Formula  Space group  Case  Functional  Remark  Result
amorphous indium zinc oxide with an atomic In:Zn ratio of 2:1  -  O atom (neighbours In at 2.09 Å (which has 5 O), In at 2.17 Å (5 O), In at 2.19 Å (6 O), In at 2.35 Å (6 O)), sample 7, generated by quenching, no defect introduced  HSE06 ΔSCF on r2SCAN geometries  not checked against measurements; a learned potential made the glass  ΔEB(O 1s) with respect to the pristine-film O average 0.46 eV
cubic Y2O3  Ia-3, cubic  vacancy–Zr complex (V_O–Zr_Y), charge -1, on the Y site with 6 O at 2.25 to 2.33 Å, atom: O with 3 Y at 2.25 to 2.28 Å and 1 Zr at 2.39 Å, 2.4 Å from the defect  PBEsol ΔSCF on r2SCAN geometries  such values missed their lab check; the ground state's spin is unsure  ΔEB(O 1s) relative to the perfect crystal -0.31 eV
bare InP(110) surface  -  O atom (bonded to P of the surface) of adsorbed atomic O, 0.68 nm⁻² coverage  HSE06 ΔSCF on r2SCAN+rVV10 geometries  not checked against measurements  O 1s BE shift from O with 2 bonded H neighbors in H2O vapor -6.09 eV
baddeleyite (ZrO2)  -  Mg–Mg complex (Mg_Zr–Mg_Zr), charge -2, atom: O with 1 O at 1.49 Å, 1 Mg at 2.04 Å and 1 Zr at 2.23 Å, 2.0 Å from the defect  HSE06 ΔSCF on r2SCAN geometries  such values missed their lab check  O 1s BE shift referenced to the same crystallographic site in the pristine host 1.97 eV; ΔEB(O 1s) relative to the perfect-crystal O site average 1.72 eV
amorphous HfO2 on amorphous InGaZnO4  -  O atom (bonded to 4 Hf at 2.11 to 2.36 Å; 2.7 Å from the defect's centre; 3.4 Å into the amorphous HfO2 from the interface) at an O vacancy (charge +2; 1.9 Å into the amorphous HfO2 from the interface) in a stack  HSE06 ΔSCF  atoms' shifts narrowly missed their lab check; one small model of the interface; includes a wider rearrangement of the stack; atoms move off their sites; the defect has rebonded away from its first site  change in the same atom's O 1s binding energy on introducing the defect 0.53 eV
HfO2(-111) (monoclinic, hydroxylated, 2.3 terminal OH nm⁻² + 2.3 bridging OH nm⁻²)  -  O atom (bonded to C, and to Hf of the surface; one of 2 alike) of intact adsorbed Cr(CO)6, 0.76 nm⁻² coverage  PBEsol ΔSCF on r2SCAN+rVV10 geometries  not checked against measurements; a bond of the surface opens  chemical shift ΔEb of the oxygen 1s binding energy relative to oxygen bonded to carbon in Cr(CO)6 vapour -1.76 eV
layer of (001)-oriented m-HfO2 with an amorphous SiO2 underlayer  -  O atom (bonded to 1 H at 0.96 Å and 2 Hf at 2.12 to 2.16 Å; bonded to the added H; 0.2 Å into the monoclinic HfO2 from the interface) at an O vacancy with added 2 H (charge +4; 0.1 Å into the amorphous SiO2 from the interface) in a stack  r2SCAN ΔSCF on HSE06 geometries  atoms' shifts narrowly missed their lab check; one small model of the interface; the passivant doesn't stay bonded at the defect  change in the same atom's O 1s binding energy on introducing the defect 3.98 eV
amorphous indium zinc oxide with an atomic In:Zn ratio of 1:3  -  O atom (neighbours Zn at 1.92 Å (which has 3 O), Zn at 2.01 Å (4 O), Zn at 2.05 Å (4 O), Zn at 2.07 Å (6 O); 2.24 Å from the defect) at an O vacancy with one H 3.2 Å away (charge -1; as H on metal; the missing O was bonded to 4 Zn; the metals nearest to the vacant site are Zn at 1.5 Å, Zn at 1.6 Å, Zn at 2.0 Å, Zn at 2.7 Å and Zn at 3.2 Å)  r2SCAN ΔSCF  not checked against measurements; a learned potential made the glass; it may ionize in a larger cell; metals trap two of the electrons, and in HSE06 such forms are almost never as stable as charge +1; without the cell's charged background, about 0.2 eV higher per unit of positive charge  ΔEB(O 1s) with respect to the pristine-film O average -0.62 eV